Task: estimate the HSE06-D3(BJ)//r2SCAN+rVV10 with a ωB97M-V cluster correction result for the etch step (*O)SiF3 + H2O(g) → *OH + SiF3(OH)(g) (H2O breaking the last Si-O back bond; once the site has reacted with 2 HF) on SiO2 (amorphous, free surface OH: 1.4 nm⁻²) (at the Si that starts bonded to F at 1.56, F at 1.57, F at 1.58 and O at 1.59 Å, whose 1.59 Å bond breaks, 1.45 nm² cell) (remark: not checked against measurements; one patch of a glass that a learned potential made; one site of one small amorphous model; the surface is metastable, as it has a lower form).
Answer: ΔE_ads prior to reaction (< 0 when bound) -0.57 eV, net energy change from isolated reactants to isolated products 0.34 eV, reaction energy before product desorption (relative to isolated reactants) -0.45 eV and energy required to desorb the volatile reaction product 0.79 eV